- Co2PtPd intermetallic (P4/mmm): PBEsol D(E) averaged from about 0.2 eV below to about 0.2 eV above E_F 1.134 states/eV per atom, Fermi-surface average of v_F 3.434 10⁵ m/s, spin polarization near the Fermi level -66.24 %, shear modulus (VRH average) 114.2 GPa, Young's modulus (Voigt–Reuss–Hill average) 294.5 GPa, stiffness matrix element C11 338.0 GPa
- Rb6Cl2I3Br (C2): MACE-MPA-0 (machine-learned potential) S-wave velocity of the polycrystalline material 1.358 km s⁻¹, elastic-constant Debye temperature T_D 126.8 K
- CaPbTe2 (calcium lead telluride) (R-3m): PBEsol (remark: without LO-TO splitting) highest Γ-point phonon frequency 176 1/cm
- hexagonal Mn3Ge, ε_biax = +2.4% in the (0001) plane, all other strains zero: LDA+SOC D(E) averaged from about 0.2 eV below to about 0.2 eV above E_F 1.260 states/eV per atom, maximum spin magnetic moment on a single atom 2.861 μB, maximum absolute m_orb over all atomic sites 0.010 μB [measured: unstrained Mn3Ge (hexagonal, P63/mmc): ordered moment 2 μB (for Mn, neutron diffraction)]